Relaxed structures from a DFT study of GeH4 adsorbed on Si(100)-(2×1), with one NH2 and one H on each dimer, and every NH2 on the same side of the row

They can include metastable forms and reference structures, such as a clean host or a free molecule. Learned potentials proposed many of the starting structures, and made any amorphous part.

A slab (GeH32N4Si56), relaxed in r2SCAN+rVV10 with the first 32 atoms held:
93
Lattice="10.8715 0 0 0 10.8715 0 0 0 28" pbc="T T F"
H 0.806 0.806 5.006
H 6.239 0.804 5
H 1.912 1.912 5.006
H 7.35 1.914 5
H 3.524 3.524 5.006
H 8.957 3.522 5
H 4.63 4.63 5.006
H 10.068 4.632 5
H 0.804 6.239 5
H 6.242 6.242 5.006
H 7.348 7.348 5.006
H 1.914 7.35 5
H 3.522 8.957 5
H 8.959 8.959 5.006
H 4.632 10.068 5
H 10.066 10.066 5.006
Si 0 0 5.928
Si 5.436 0 5.928
Si 2.718 2.718 5.928
Si 8.154 2.718 5.928
Si 0 5.436 5.928
Si 5.436 5.436 5.928
Si 2.718 8.154 5.928
Si 8.154 8.154 5.928
Si 4.077 1.359 7.287
Si 9.513 1.359 7.287
Si 1.359 4.077 7.287
Si 6.795 4.077 7.287
Si 4.077 6.795 7.287
Si 9.513 6.795 7.287
Si 1.359 9.513 7.287
Si 6.795 9.513 7.287
Si 8.131 0.026 8.643
Si 5.459 2.696 8.644
Si 10.847 2.741 8.643
Si 8.176 5.412 8.643
Si 2.697 5.459 8.644
Si 0.023 8.133 8.643
Si 5.413 8.175 8.644
Si 2.739 10.849 8.643
Si 1.355 1.359 9.919
Si 4.081 4.079 9.922
Si 6.794 6.792 9.921
Si 9.514 9.518 9.918
Si 6.796 1.362 10.084
Si 9.509 4.074 10.083
Si 1.36 6.795 10.079
Si 4.076 9.512 10.08
Si 0.001 0.001 11.244
Si 2.719 2.716 11.231
Si 5.444 5.429 11.248
Si 8.157 8.155 11.228
Si 8.16 2.711 11.492
Si 0.006 5.428 11.474
Si 2.725 8.147 11.479
Si 5.442 10.866 11.476
Si 9.604 1.294 12.746
Si 4.005 1.426 12.712
Si 1.45 4.013 12.723
Si 6.729 4.142 12.745
Si 4.168 6.732 12.731
Si 9.446 6.866 12.708
Si 6.889 9.45 12.722
Si 1.292 9.58 12.723
Si 2.214 0.505 13.934
Si 4.912 3.22 13.933
Si 7.652 5.96 13.93
Si 10.367 8.653 13.931
Si 0.533 2.238 13.974
Si 3.234 4.955 13.968
Si 5.958 7.68 13.967
Si 8.678 10.377 13.974
H 2.6 0.129 15.333
H 5.248 2.814 15.335
H 8.062 5.631 15.332
H 10.744 8.266 15.329
N 0.26 2.742 15.622
N 2.925 5.441 15.614
N 5.659 8.174 15.612
N 8.361 10.832 15.626
H 10.602 3.597 15.741
H 2.435 6.318 15.735
H 5.156 9.043 15.734
H 7.862 0.829 15.763
H 7.916 3.03 15.912
H 10.75 2.037 16.242
H 2.495 4.74 16.206
H 5.255 7.471 16.22
H 7.946 10.115 16.209
Ge 7.489 3.374 17.333
H 6.438 4.47 17.3
H 6.92 2.126 17.996
H 8.713 3.843 18.11

A slab (GeH32N4Si56), relaxed in r2SCAN+rVV10 with the first 32 atoms held:
93
Lattice="10.8715 0 0 0 10.8715 0 0 0 28" pbc="T T F"
H 0.806 0.806 5.006
H 6.239 0.804 5
H 1.912 1.912 5.006
H 7.35 1.914 5
H 3.524 3.524 5.006
H 8.957 3.522 5
H 4.63 4.63 5.006
H 10.068 4.632 5
H 0.804 6.239 5
H 6.242 6.242 5.006
H 7.348 7.348 5.006
H 1.914 7.35 5
H 3.522 8.957 5
H 8.959 8.959 5.006
H 4.632 10.068 5
H 10.066 10.066 5.006
Si 0 0 5.928
Si 5.436 0 5.928
Si 2.718 2.718 5.928
Si 8.154 2.718 5.928
Si 0 5.436 5.928
Si 5.436 5.436 5.928
Si 2.718 8.154 5.928
Si 8.154 8.154 5.928
Si 4.077 1.359 7.287
Si 9.513 1.359 7.287
Si 1.359 4.077 7.287
Si 6.795 4.077 7.287
Si 4.077 6.795 7.287
Si 9.513 6.795 7.287
Si 1.359 9.513 7.287
Si 6.795 9.513 7.287
Si 8.131 0.026 8.643
Si 5.459 2.696 8.644
Si 10.847 2.741 8.643
Si 8.176 5.412 8.644
Si 2.697 5.459 8.644
Si 0.022 8.133 8.643
Si 5.413 8.175 8.644
Si 2.739 10.85 8.644
Si 1.355 1.359 9.919
Si 4.081 4.079 9.922
Si 6.794 6.792 9.921
Si 9.514 9.519 9.918
Si 6.796 1.363 10.084
Si 9.508 4.073 10.083
Si 1.359 6.795 10.079
Si 4.077 9.513 10.079
Si 0 0.002 11.245
Si 2.719 2.717 11.231
Si 5.444 5.429 11.248
Si 8.156 8.156 11.228
Si 8.16 2.71 11.493
Si 0.005 5.427 11.473
Si 2.725 8.147 11.478
Si 5.443 10.866 11.476
Si 9.604 1.295 12.748
Si 4.005 1.427 12.713
Si 1.449 4.013 12.723
Si 6.729 4.142 12.747
Si 4.168 6.732 12.73
Si 9.446 6.867 12.706
Si 6.889 9.451 12.722
Si 1.293 9.58 12.722
Si 2.215 0.503 13.934
Si 4.911 3.221 13.935
Si 7.651 5.961 13.929
Si 10.368 8.651 13.93
Si 0.534 2.237 13.975
Si 3.233 4.957 13.967
Si 5.957 7.68 13.966
Si 8.679 10.375 13.976
H 2.601 0.128 15.332
H 5.245 2.817 15.337
H 8.064 5.638 15.331
H 10.744 8.264 15.328
N 0.267 2.738 15.624
N 2.925 5.443 15.613
N 5.659 8.17 15.612
N 8.37 10.822 15.63
H 10.613 3.594 15.748
H 2.43 6.317 15.735
H 5.164 9.044 15.737
H 7.858 0.811 15.774
H 7.91 3.03 15.827
H 10.76 2.033 16.245
H 2.503 4.74 16.208
H 5.246 7.469 16.216
H 7.968 10.098 16.215
Ge 7.583 3.402 17.268
H 6.486 4.45 17.29
H 8.842 3.946 17.931
H 7.124 2.152 18.01

A slab (GeH32N4Si56), relaxed in r2SCAN+rVV10 with the first 32 atoms held:
93
Lattice="10.8715 0 0 0 10.8715 0 0 0 28" pbc="T T F"
H 0.806 0.806 5.006
H 6.239 0.804 5
H 1.912 1.912 5.006
H 7.35 1.914 5
H 3.524 3.524 5.006
H 8.957 3.522 5
H 4.63 4.63 5.006
H 10.068 4.632 5
H 0.804 6.239 5
H 6.242 6.242 5.006
H 7.348 7.348 5.006
H 1.914 7.35 5
H 3.522 8.957 5
H 8.959 8.959 5.006
H 4.632 10.068 5
H 10.066 10.066 5.006
Si 0 0 5.928
Si 5.436 0 5.928
Si 2.718 2.718 5.928
Si 8.154 2.718 5.928
Si 0 5.436 5.928
Si 5.436 5.436 5.928
Si 2.718 8.154 5.928
Si 8.154 8.154 5.928
Si 4.077 1.359 7.287
Si 9.513 1.359 7.287
Si 1.359 4.077 7.287
Si 6.795 4.077 7.287
Si 4.077 6.795 7.287
Si 9.513 6.795 7.287
Si 1.359 9.513 7.287
Si 6.795 9.513 7.287
Si 8.133 0.023 8.644
Si 5.458 2.697 8.643
Si 10.849 2.739 8.644
Si 8.175 5.414 8.643
Si 2.695 5.462 8.643
Si 0.024 8.132 8.644
Si 5.411 8.177 8.643
Si 2.74 10.848 8.644
Si 1.359 1.356 9.921
Si 4.079 4.083 9.918
Si 6.791 6.795 9.919
Si 9.517 9.514 9.922
Si 6.795 1.359 10.079
Si 9.513 4.077 10.079
Si 1.361 6.798 10.084
Si 4.073 9.509 10.083
Si 2.721 2.72 11.228
Si 5.436 5.437 11.245
Si 8.155 8.152 11.231
Si 0.009 10.865 11.248
Si 8.161 2.711 11.477
Si 0.007 5.43 11.475
Si 2.725 8.146 11.494
Si 5.442 10.863 11.473
Si 9.604 1.296 12.73
Si 4.011 1.43 12.706
Si 1.453 4.015 12.722
Si 6.729 4.143 12.722
Si 4.168 6.73 12.749
Si 9.441 6.862 12.712
Si 6.886 9.448 12.723
Si 1.294 9.578 12.747
Si 2.216 0.525 13.929
Si 4.933 3.215 13.929
Si 7.652 5.938 13.933
Si 10.347 8.656 13.935
Si 0.522 2.244 13.966
Si 3.244 4.939 13.976
Si 5.971 7.672 13.975
Si 8.67 10.392 13.967
H 2.629 0.203 15.331
H 5.309 2.827 15.327
H 8.038 5.563 15.332
H 10.681 8.251 15.337
N 8.362 0.007 15.613
N 0.223 2.734 15.612
N 2.935 5.382 15.631
N 5.706 8.173 15.624
H 7.867 0.881 15.735
H 10.601 3.608 15.737
H 5.182 9.03 15.75
H 2.421 6.242 15.777
H 2.476 8.461 15.817
H 10.682 2.033 16.216
H 2.535 4.656 16.214
H 5.327 7.468 16.246
H 7.94 10.175 16.209
Ge 2.161 8.836 17.259
H 1.06 9.88 17.289
H 3.424 9.389 17.907
H 1.716 7.587 18.011
